Computed values

HSE run on V_O–2H complex near the interface of a-Al2O3 on a-In3GaZn2O8, 5.2 Å from interface 1 on the amorphous Al2O3 side (remark: one site in one model; one charge is only metastable; this method missed its lab check) finished: (+2/+1) charge transition level above the a-In3GaZn2O8 VBM = 5.42 eV, (+2/0) charge transition level above the a-In3GaZn2O8 VBM = 3.46 eV
HISS run on oxygen-vacancy–nitrogen complex near the interface of an amorphous HfO2 film on amorphous In3GaZn2O8, 0.1 Å from interface 1 on the amorphous HfO2 side (remark: one site in one model; a metastable level in HSE06; includes a wider rearrangement of the stack; the same calculation in HSE06 missed its lab check) finished: (+4/+3) charge transition level above the a-In3GaZn2O8 VBM = 2.25 eV, (+3/+2) charge transition level above the a-In3GaZn2O8 VBM = 2.39 eV